Simulation summary

Compound; Symmetry; System; Functional; Remark; ΔE_f [eV]
Ba2Au3Zn4Al; P-4m2; neutral aluminum vacancy defect, 40-atom supercell, referenced to the pure elements; PBEsol; -; 0.98
Mg2Ni3B; R-3m; neutral magnesium vacancy defect, 24-atom supercell, referenced to the pure elements; AM05; doubtful: it includes the strain energy of another functional's geometry; 1.81
ScRh3B; Pm-3m; neutral boron vacancy defect, 35-atom supercell, referenced to the pure elements; r²SCAN; -; 1.01
SnGeSTe; Pm; neutral Ge vacancy, 32-atom cell, from the pure elements; AM05; doubtful: it includes the strain energy of another functional's geometry; -0.71